[r²SCAN+rVV10 with HSE06 band edges] F-43m ZnTe(111)B on R-3m Sb2Te3(0001): valence band offset of ZnTe with respect to Sb2Te3 = 0.445 eV, conduction band offset of ZnTe with respect to Sb2Te3 = 2.27 eV
[r²SCAN+rVV10 with HSE06 band edges] SrMg2Bi2 (0001)/SnO2 (100): valence band offset of SrMg2Bi2 with respect to SnO2 = 3.88 eV, conduction band offset of SrMg2Bi2 with respect to SnO2 = 1.59 eV
[r²SCAN+rVV10 with HSE06 band edges] Sr2ZnN2 (001)/NaCl (100): valence band offset of Sr2ZnN2 with respect to NaCl = 3.84 eV, conduction band offset of Sr2ZnN2 with respect to NaCl = -1.23 eV
[r²SCAN+rVV10 with HSE06 band edges] Cu3VSe4 (110)/SnO2 (100): valence band offset of Cu3VSe4 with respect to SnO2 = 2.84 eV, conduction band offset of Cu3VSe4 with respect to SnO2 = 1.69 eV
[r²SCAN+rVV10 with HSE06 band edges] R3c LiTaO3(11-20) on P63/mmc LiO(11-20): valence band offset of LiTaO3 with respect to LiO = -0.641 eV, conduction band offset of LiTaO3 with respect to LiO = 0.241 eV
[r²SCAN+rVV10 with HSE06 band edges] ε-GaSe (0001)/SnSb2Te4 (0001): valence band offset of GaSe with respect to SnSb2Te4 = -0.677 eV, conduction band offset of GaSe with respect to SnSb2Te4 = 0.885 eV
[r²SCAN+rVV10 with HSE06 band edges] LaCuOSe (100)/GaAs (110): valence band offset of LaCuOSe with respect to GaAs = -0.321 eV, conduction band offset of LaCuOSe with respect to GaAs = 0.997 eV
[r²SCAN+rVV10 with HSE06 band edges] RbLuS2 (0001)/SrTiO3 (100): valence band offset of RbLuS2 with respect to SrTiO3 = 2.85 eV, conduction band offset of RbLuS2 with respect to SrTiO3 = 2.75 eV
[r²SCAN+rVV10 with HSE06 band edges] Pnna BiTaO4(010) on Pbca HfO2(011): valence band offset of BiTaO4 with respect to HfO2 = 0.502 eV, conduction band offset of BiTaO4 with respect to HfO2 = -1.29 eV
[r²SCAN+rVV10 with HSE06 band edges] F-43m AlSb(110) on Fm-3m SrS(100): valence band offset of AlSb with respect to SrS = 1.79 eV, conduction band offset of AlSb with respect to SrS = -0.0711 eV
[r²SCAN+rVV10 with HSE06 band edges] MoO3 (100)/BaS3 (100): valence band offset of MoO3 with respect to BaS3 = -2.81 eV, conduction band offset of MoO3 with respect to BaS3 = -2.06 eV
[r²SCAN+rVV10 with HSE06 band edges] AgInSe2 (103)/CuScO2 (10-10): valence band offset of AgInSe2 with respect to CuScO2 = 0.621 eV, conduction band offset of AgInSe2 with respect to CuScO2 = -2.15 eV
[r²SCAN+rVV10 with HSE06 band edges] Fm-3m CaF2(111) on F-43m ZnS(111)A, fit 2: valence band offset of CaF2 with respect to ZnS = -4.58 eV, conduction band offset of CaF2 with respect to ZnS = 1.51 eV
[r²SCAN+rVV10 with HSE06 band edges] Ba4Sb2O (001)/SrO (100): valence band offset of Ba4Sb2O with respect to SrO = 2.52 eV, conduction band offset of Ba4Sb2O with respect to SrO = -1.30 eV
[r²SCAN+rVV10 with HSE06 band edges] NaCl (110)/GeS (100): valence band offset of NaCl with respect to GeS = -2.47 eV, conduction band offset of NaCl with respect to GeS = 2.53 eV
[r²SCAN+rVV10 with HSE06 band edges] BaTiF6 (01-12)/BaSnO3 (110): valence band offset of BaTiF6 with respect to BaSnO3 = -3.51 eV, conduction band offset of BaTiF6 with respect to BaSnO3 = 0.548 eV
[r²SCAN+rVV10 with HSE06 band edges] Ag2BaS2 (10-11)/orthorhombic CsPbBr3 (010): valence band offset of Ag2BaS2 with respect to CsPbBr3 = 0.363 eV, conduction band offset of Ag2BaS2 with respect to CsPbBr3 = 0.683 eV
[r²SCAN+rVV10 with HSE06 band edges] Ag3PS4 (100)/RbYS2 (0001), coincidence cell 2: valence band offset of Ag3PS4 with respect to RbYS2 = -1.87 eV, conduction band offset of Ag3PS4 with respect to RbYS2 = -2.79 eV
[r²SCAN+rVV10 with HSE06 band edges] P63/mmc WSe2(0001) on F-43m GaSb(110), fit 3: valence band offset of WSe2 with respect to GaSb = -0.544 eV, conduction band offset of WSe2 with respect to GaSb = 0.257 eV
[r²SCAN+rVV10 with HSE06 band edges] PbTe (110)/NbFeSb (110): valence band offset of PbTe with respect to NbFeSb = -0.0886 eV, conduction band offset of PbTe with respect to NbFeSb = -0.959 eV
[r²SCAN+rVV10 with HSE06 band edges] P63/mmc MoS2(0001) on P-3m1 CaI2(0001): valence band offset of MoS2 with respect to CaI2 = 1.02 eV, conduction band offset of MoS2 with respect to CaI2 = -1.82 eV
[r²SCAN+rVV10 with HSE06 band edges] LiRhO2 (10-14)/InGaAs2 (100) [zincblende (110)], coincidence cell 2: valence band offset of LiRhO2 with respect to InGaAs2 = -0.731 eV, conduction band offset of LiRhO2 with respect to InGaAs2 = 2.09 eV
[r²SCAN+rVV10 with HSE06 band edges] SiC (110) [F-43m]/TiS3 (001): valence band offset of SiC with respect to TiS3 = -0.854 eV, conduction band offset of SiC with respect to TiS3 = 0.283 eV
[r²SCAN+rVV10 with HSE06 band edges] Mg3P2 (110)/cubic HfO2 (110): valence band offset of Mg3P2 with respect to HfO2 = 2.56 eV, conduction band offset of Mg3P2 with respect to HfO2 = -0.641 eV